Computed values

Q: What does r2SCAN+rVV10 give for the etch step Cl2(g) → Cl (on a further Ge) + Cl (on a further Si), with the surface's Si-Ge parted (the first reaction of Cl2 near the Si-Ge dimer bond of (*Ge)2(*GeH)SiH) on Si0.5Ge0.5(100)-(2×1), with one H on each dimer atom (Ge site with initial d(Ge–H) = 1.54 Å and d(Ge–Si) = 2.40, 2.41, 2.44 Å, 1.22 nm² supercell) (remark: one random arrangement of the alloy)?
A: The Cl-Cl distance at the transition state (a bond that the reaction breaks) is 2.26 Å and the lower bound on the transition state's imaginary frequency is 119 cm-1.